DFT results

Ni12Ga3As (P4/mmm) by r²SCAN -> field gradient Vzz (As) 2.28 ×10²¹ V/m², field gradient's asymmetry (As) 0.00, quadrupole coupling size (As) 17.1 MHz, highest NQR line (As) 8.56 MHz
TlBa2CuO5 (P4/mmm) by r²SCAN -> field gradient Vzz (Cu) -10.1 ×10²¹ V/m², field gradient's asymmetry (Cu) 0.00, quadrupole coupling size (Cu) 53.5 MHz, highest NQR line (Cu) 26.7 MHz
RhPt4B3 (Cc) by r²SCAN -> field gradient Vzz (Rh) -6.67 ×10²¹ V/m², field gradient's asymmetry (Rh) 0.51
Y3Cu2Au4 (C2/m) by r²SCAN -> field gradient Vzz (Cu) 7.43 ×10²¹ V/m², field gradient's asymmetry (Cu) 0.06, quadrupole coupling size (Cu) 39.5 MHz, highest NQR line (Cu) 19.8 MHz
Ra3CaSn2O6 (P-3m1) by r²SCAN -> field gradient Vzz (O) 4.82 ×10²¹ V/m², field gradient's asymmetry (O) 0.39, quadrupole coupling size (O) 2.98 MHz, highest NQR line (O) 0.871 MHz
potassium tetrachloridoferrate(III) (Pnna) by r²SCAN+U+rVV10 -> field gradient Vzz (K) -0.33 ×10²¹ V/m², field gradient's asymmetry (K) 0.63, quadrupole coupling size (K) 0.475 MHz, highest NQR line (K) 0.253 MHz, field gradient Vzz (Fe) -1.69 ×10²¹ V/m², field gradient's asymmetry (Fe) 0.15
Zr3GeC (Cmcm) by r²SCAN -> field gradient Vzz (Ge) -2.71 ×10²¹ V/m², field gradient's asymmetry (Ge) 0.31, quadrupole coupling size (Ge) 12.9 MHz, highest NQR line (Ge) 2.13 MHz, field gradient Vzz (C) -0.33 ×10²¹ V/m², field gradient's asymmetry (C) 0.45
Nb2Te6I (P21/c) by r²SCAN+rVV10 -> field gradient Vzz (I) 29.2 ×10²¹ V/m², field gradient's asymmetry (I) 0.92, quadrupole coupling size (I) 486 MHz, highest NQR line (I) 130 MHz
willemite (zinc orthosilicate) by r²SCAN -> field gradient Vzz (Si) 0.54 ×10²¹ V/m², field gradient's asymmetry (Si) 0.93
Hf2NiSn (P21/m) by r²SCAN -> field gradient Vzz (Ni) -3.00 ×10²¹ V/m², field gradient's asymmetry (Ni) 0.02, quadrupole coupling size (Ni) 11.7 MHz, highest NQR line (Ni) 5.87 MHz, field gradient Vzz (Sn) 7.98 ×10²¹ V/m², field gradient's asymmetry (Sn) 0.43
Tl2CO3 (C2/m) by r²SCAN+rVV10 -> field gradient Vzz (C) 2.86 ×10²¹ V/m², field gradient's asymmetry (C) 0.12
tetragonal lead(II) tellurite by r²SCAN -> field gradient Vzz (Pb) -24.7 ×10²¹ V/m², field gradient's asymmetry (Pb) 0.10, field gradient Vzz (Te) -44.2 ×10²¹ V/m², field gradient's asymmetry (Te) 0.08
Cs3AsO3 (P213) by r²SCAN+rVV10 -> field gradient Vzz (As) -20.8 ×10²¹ V/m², field gradient's asymmetry (As) 0.00, quadrupole coupling size (As) 157 MHz, highest NQR line (As) 78.3 MHz, field gradient Vzz (O) 9.36 ×10²¹ V/m², field gradient's asymmetry (O) 0.10
CaLa2CoSn (P4/mmm) by r²SCAN -> field gradient Vzz (Sn) 1.95 ×10²¹ V/m², field gradient's asymmetry (Sn) 0.00
BaMg4Ag4 (I4/m) by r²SCAN -> field gradient Vzz (Ba) 7.73 ×10²¹ V/m², field gradient's asymmetry (Ba) 0.00, quadrupole coupling size (Ba) 44.1 MHz, highest NQR line (Ba) 22.1 MHz, field gradient Vzz (Mg) 1.09 ×10²¹ V/m², field gradient's asymmetry (Mg) 0.13
MnRh4Ir (Cmmm) by r²SCAN -> field gradient Vzz (Mn) -0.57 ×10²¹ V/m², field gradient's asymmetry (Mn) 0.49, quadrupole coupling size (Mn) 4.58 MHz, highest NQR line (Mn) 1.32 MHz
Rh5PdGa4 (P4/mmm) by r²SCAN -> field gradient Vzz (Pd) -0.65 ×10²¹ V/m², field gradient's asymmetry (Pd) 0.00, quadrupole coupling size (Pd) 10.4 MHz, highest NQR line (Pd) 3.11 MHz
(NH4)2SO4 (Pnma) by r²SCAN+rVV10 -> field gradient Vzz (S) -0.46 ×10²¹ V/m², field gradient's asymmetry (S) 0.62, quadrupole coupling size (S) 0.775 MHz, highest NQR line (S) 0.411 MHz
C10H8CaO11Zn (P2/c) by r²SCAN+rVV10 -> field gradient Vzz (Ca) -2.31 ×10²¹ V/m², field gradient's asymmetry (Ca) 0.90, quadrupole coupling size (Ca) 2.28 MHz, highest NQR line (Ca) 0.446 MHz, field gradient Vzz (Zn) -1.11 ×10²¹ V/m², field gradient's asymmetry (Zn) 0.56
LiCo6P4 (P-6m2) by r²SCAN -> field gradient Vzz (Li) -0.03 ×10²¹ V/m²
Zr4Co2Al5 (P2/m) by r²SCAN -> field gradient Vzz (Co) 7.64 ×10²¹ V/m², field gradient's asymmetry (Co) 0.26, quadrupole coupling size (Co) 77.6 MHz, highest NQR line (Co) 16.5 MHz
Hf6FePt2 (Amm2) by r²SCAN -> field gradient Vzz (Fe) 4.90 ×10²¹ V/m², field gradient's asymmetry (Fe) 0.70
FeTaMoO6 (P42nm) by r²SCAN+U -> field gradient Vzz (Mo) -2.77 ×10²¹ V/m², field gradient's asymmetry (Mo) 0.82, quadrupole coupling size (Mo) 1.47 MHz, highest NQR line (Mo) 0.402 MHz
MgCu4Zn8 (I4/mmm) by r²SCAN -> field gradient Vzz (Mg) 0.01 ×10²¹ V/m², field gradient Vzz (Cu) -3.29 ×10²¹ V/m², field gradient's asymmetry (Cu) 0.36, quadrupole coupling size (Cu) 17.5 MHz, highest NQR line (Cu) 8.92 MHz